Computed values

Q: What does r²SCAN give for the (110) surface plane of Ag9Cu (space group No. 47) (d_slab = 9.3 Å)?
A: The work function is 4.38 eV.